Crystal & Symmetry & Functional & Result \\
\hline
rhombohedral BaCu₂Ga & R-3m, no. 166 & phonons alone in r2SCAN, at 300 K & mean free path of electrons at 300 K in r2SCAN, with any correction for spin-orbit coupling 6.3 nm; phonon-limited resistivity at 300 K in r2SCAN, with any correction for spin-orbit coupling 22.14 μΩ cm \\
orthorhombic Li₂Tl & Cmcm, no. 63 & the Boltzmann equation for a metal (on r2SCAN's electron-phonon coupling, with PBEsol's spin-orbit correction) & mean free path of electrons at 300 K in r2SCAN, with any correction for spin-orbit coupling 7.5 nm; phonon-limited resistivity at 300 K in r2SCAN, with any correction for spin-orbit coupling 23.45 μΩ cm; resistivity at 300 K of a square wire 8 nm wide in r2SCAN, with any correction for spin-orbit coupling 29.8 μΩ cm; Drude lifetime of the electrons at 300 K in r2SCAN, with any correction for spin-orbit coupling 8.1 fs; ratio of the highest to the lowest resistivity by direction 2.34; phonon-limited resistivity at 300 K along the best direction 17.22 μΩ cm \\
cubic Ti₈ON₇ & Fm-3m, no. 225 & phonons alone in r2SCAN, at 300 K & mean free path of electrons at 300 K in r2SCAN, with any correction for spin-orbit coupling 4.0 nm; phonon-limited resistivity at 300 K in r2SCAN, with any correction for spin-orbit coupling 31.88 μΩ cm \\
Zr2O & P-3m1 & phonons alone in r2SCAN, at 300 K & mean free path of electrons at 300 K in r2SCAN, with any correction for spin-orbit coupling 7.3 nm; phonon-limited resistivity at 300 K 23.88 μΩ cm \\
cubic Ca₃InN & Pm-3m, no. 221 & phonons alone in r2SCAN, at 300 K & mean free path of electrons at 300 K in r2SCAN, with any correction for spin-orbit coupling 6.6 nm; phonon-limited resistivity at 300 K 27.43 μΩ cm \\
Li2RhGa & F-43m & phonons alone in r2SCAN, at 300 K & mean free path of electrons at 300 K in r2SCAN, with any correction for spin-orbit coupling 12.0 nm; phonon-limited resistivity at 300 K in r2SCAN, with any correction for spin-orbit coupling 8.26 μΩ cm \\
orthorhombic La₃CS₂ & Fddd, no. 70 & phonons alone in r2SCAN, at 300 K & mean free path of electrons at 300 K in r2SCAN, with any correction for spin-orbit coupling 5.5 nm; phonon-limited resistivity at 300 K in r2SCAN, with any correction for spin-orbit coupling 52.39 μΩ cm \\
tetragonal Ta₄SiB & P4/mcc, no. 124 & the Boltzmann equation for a metal (on r2SCAN's electron-phonon coupling, with PBEsol's spin-orbit correction) & mean free path of electrons at 300 K in r2SCAN, with any correction for spin-orbit coupling 7.0 nm; phonon-limited resistivity at 300 K in r2SCAN, with any correction for spin-orbit coupling 28.51 μΩ cm; resistivity at 300 K of a square wire 8 nm wide in r2SCAN, with any correction for spin-orbit coupling 25.7 μΩ cm; Drude lifetime of the electrons at 300 K 14.0 fs; ratio of the highest to the lowest resistivity by direction in r2SCAN, with any correction for spin-orbit coupling 2.43; phonon-limited resistivity at 300 K along the best direction in r2SCAN, with any correction for spin-orbit coupling 17.34 μΩ cm \\
orthorhombic Ti₄BN₂ & Cmcm, no. 63 & phonons alone in r2SCAN, at 300 K & mean free path of electrons at 300 K in r2SCAN, with any correction for spin-orbit coupling 5.7 nm; phonon-limited resistivity at 300 K 39.32 μΩ cm \\
rhombohedral Ga₂Ti₅N₃ & R-3m, no. 166 & phonons alone in r2SCAN, at 300 K & mean free path of electrons at 300 K in r2SCAN, with any correction for spin-orbit coupling 3.6 nm; phonon-limited resistivity at 300 K in r2SCAN, with any correction for spin-orbit coupling 57.27 μΩ cm \\
Ag8Cd & I4/mmm & phonons alone in r2SCAN, at 300 K & mean free path of electrons at 300 K in r2SCAN, with any correction for spin-orbit coupling 36.0 nm; phonon-limited resistivity at 300 K in r2SCAN, with any correction for spin-orbit coupling 2.61 μΩ cm \\
rhombohedral Hf₄N₃ & R-3m, no. 166 & the Boltzmann equation for a metal (on r2SCAN's electron-phonon coupling, with PBEsol's spin-orbit correction) & mean free path of electrons at 300 K in r2SCAN, with any correction for spin-orbit coupling 4.6 nm; phonon-limited resistivity at 300 K 35.96 μΩ cm; resistivity at 300 K of a square wire 8 nm wide in r2SCAN, with any correction for spin-orbit coupling 44.5 μΩ cm; Drude lifetime of the electrons at 300 K in r2SCAN, with any correction for spin-orbit coupling 7.8 fs; ratio of the highest to the lowest resistivity by direction in r2SCAN, with any correction for spin-orbit coupling 1.48; phonon-limited resistivity at 300 K along the best direction in r2SCAN, with any correction for spin-orbit coupling 28.18 μΩ cm \\